Calculated properties

YGaN₂ (space group R3m, No. 160), in the ScGaN₂ lattice / DFT (r2SCAN) (remark: without LO-TO splitting) / highest optical phonon frequency at Γ: 823 cm⁻¹